{"compound": "trigonal Cd₂ZnSeTe₂", "space_group": "P3m1, no. 156", "system": "Sb_Te defect (site 3 of 4), on 1 of 16 sublattice sites", "method": "hybrid DFT (HSE06)", "remark": "doubtful", "net spin moment of the cell [μB]": 0.000, "largest spin moment on one atom [μB]": 0.000}
{"compound": "orthorhombic ordered CdS₀.₈₇₅Se₀.₁₂₅", "space_group": "Pmm2, no. 25", "system": "Cu_Cd defect (site 2 of 6), on 1 of 16 sublattice sites", "method": "DFT (r2SCAN)", "net spin moment of the cell [μB]": 1, "largest spin moment on one atom [μB]": 0.366}
{"compound": "alpha-MoO3", "space_group": "Pnma", "system": "Pd substituting for Mo, 12.5% Pd", "method": "DFT (LDA)", "net spin moment of the cell [μB]": 2, "largest spin moment on one atom [μB]": 0.945}
{"compound": "KNbP2O8", "space_group": "C2/c", "system": "Ge substituting for P, 1 in 8", "method": "DFT-PBEsol", "net spin moment of the cell [μB]": 1, "largest spin moment on one atom [μB]": 0.517}
{"compound": "rhombohedral BiFeO₃", "system": "P_Fe defect, on 1 of 6 sublattice sites", "method": "DFT-PBEsol", "remark": "doubtful: the moment doesn't fit the electron count, so bands are partly filled on this k-mesh", "net spin moment of the cell [μB]": 3.604, "largest spin moment on one atom [μB]": 3.524}
{"compound": "Sr2SiS4", "space_group": "P21/m", "system": "I substituting for S (site 2 of 3), 1 in 16", "method": "PBEsol+D3(BJ)", "net spin moment of the cell [μB]": 1, "largest spin moment on one atom [μB]": 0.202}
{"compound": "trigonal BaPtAs₂O₈", "space_group": "P-3, no. 147", "system": "Mo_As defect, on 1 of 6 sublattice sites", "method": "DFT-PBEsol", "net spin moment of the cell [μB]": 1, "largest spin moment on one atom [μB]": 0.232}
{"compound": "orthorhombic MgSiN2", "space_group": "Pna21", "system": "Pd substituting for Si, 1 in 8", "method": "mBJ", "net spin moment of the cell [μB]": 2, "largest spin moment on one atom [μB]": 0.770}
{"compound": "rhombohedral GaS", "space_group": "R-3m, no. 166", "system": "Mo_Ga defect, on 1 of 14 sublattice sites", "method": "DFT-PBEsol", "net spin moment of the cell [μB]": 1, "largest spin moment on one atom [μB]": 0.920}
{"compound": "monoclinic Mg₄TiSiO₈", "space_group": "C2/m, no. 12", "system": "neutral Vac_Mg defect (6-fold site), supercell of 28 atoms", "method": "r2SCAN+D3(BJ)-ATM", "net spin moment of the cell [μB]": 2, "largest spin moment on one atom [μB]": 0.502}
{"compound": "rhombohedral MgCr₃VS₈", "space_group": "R3m, no. 160", "system": "Pb_Cr defect, on 1 of 6 sublattice sites", "method": "DFT-PBEsol", "net spin moment of the cell [μB]": 14, "largest spin moment on one atom [μB]": 2.689}
{"compound": "chalcopyrite AgAlS₂", "system": "Ni_Ag defect, on 1 of 8 sublattice sites", "method": "DFT (r2SCAN)", "net spin moment of the cell [μB]": 1, "largest spin moment on one atom [μB]": 0.897}
{"compound": "orthorhombic SnSi₁₁", "space_group": "C222, no. 21", "system": "neutral Vac_Sn defect, supercell of 48 atoms", "method": "hybrid DFT (HSE06)", "remark": "doubtful", "net spin moment of the cell [μB]": 0.250, "largest spin moment on one atom [μB]": 0.072}
{"compound": "monoclinic RbLiCd₃O₄", "space_group": "Cm, no. 8", "system": "neutral Li_Cd defect (site 3 of 3), supercell of 27 atoms", "method": "DFT (r2SCAN)", "net spin moment of the cell [μB]": 1, "largest spin moment on one atom [μB]": 0.434}
{"compound": "orthorhombic MoPO₄", "space_group": "Cmcm, no. 63", "system": "neutral Moᵢ defect, supercell of 48 atoms", "method": "GAM", "remark": "not the ground state; doubtful", "net spin moment of the cell [μB]": 18, "largest spin moment on one atom [μB]": 2.620}
{"compound": "cubic Fr₂LiInCl₆", "space_group": "Fm-3m, no. 225", "system": "neutral Vac_Li defect, supercell of 40 atoms", "method": "DFT-PBEsol", "remark": "doubtful: the moment doesn't fit the electron count, so bands are partly filled on this k-mesh", "net spin moment of the cell [μB]": 0.892, "largest spin moment on one atom [μB]": 0.048}
{"compound": "rhombohedral Ca₃ScCoO₆", "space_group": "R-3c, no. 167", "system": "Ni_Co defect, on 1 of 4 sublattice sites", "method": "SCAN+rVV10", "net spin moment of the cell [μB]": 0.999, "largest spin moment on one atom [μB]": 0.963}
{"compound": "HfZrSSe3", "space_group": "P3m1", "system": "I substituting for S (next to 3 Zr), 1 in 6", "method": "DFT (r2SCAN)", "remark": "doubtful: the moment doesn't fit the electron count, so bands are partly filled on this k-mesh", "net spin moment of the cell [μB]": 0.595, "largest spin moment on one atom [μB]": 0.099}
{"compound": "trigonal BaInCrF₆", "space_group": "P3m1, no. 156", "system": "Cd_In defect, on 1 of 6 sublattice sites", "method": "DFT (r2SCAN)", "net spin moment of the cell [μB]": 19, "largest spin moment on one atom [μB]": 2.545}
{"compound": "trigonal CdI₂", "space_group": "P-3m1, no. 164", "system": "In_Cd defect (site 3 of 3), on 1 of 12 sublattice sites", "method": "DFT (LDA)", "remark": "doubtful: the moment doesn't fit the electron count, so bands are partly filled on this k-mesh", "net spin moment of the cell [μB]": 0.555, "largest spin moment on one atom [μB]": 0.174}
{"compound": "kagome-staircase Ni₃V₂O₈", "system": "Bi_Ni defect (site 1 of 2), on 1 of 6 sublattice sites", "method": "DFT (r2SCAN)", "net spin moment of the cell [μB]": 9, "largest spin moment on one atom [μB]": 1.618}
{"compound": "Mg3V2O8", "space_group": "Cmce", "system": "In substituting for Mg (site 2 of 2), 1 in 6", "method": "Hartree-Fock", "remark": "doubtful: the cell isn't fully relaxed", "net spin moment of the cell [μB]": 1, "largest spin moment on one atom [μB]": 0.858}
{"compound": "monoclinic Ga₈N₇P", "space_group": "Cm, no. 8", "system": "neutral Vac_Ga defect (site 3 of 6), supercell of 32 atoms", "method": "DD-r2SCANH", "net spin moment of the cell [μB]": 1, "largest spin moment on one atom [μB]": 0.127}
{"compound": "orthorhombic ordered Sr₀.₅Ca₀.₅SnO₃", "space_group": "Pmn2₁, no. 31", "system": "Na_Ca defect, on 1 of 4 sublattice sites", "method": "DFT (r2SCAN)", "remark": "doubtful", "net spin moment of the cell [μB]": 0.230, "largest spin moment on one atom [μB]": 0.021}